First-principles data

At the r2SCAN+SOC level, CsRbS (P4/nmm) shows an E_g (r2SCAN+SOC) of 2.40 eV. According to r2SCAN+SOC, K3PaNb2O9 (P-3m1) has an E_g (r2SCAN+SOC) of 2.70 eV.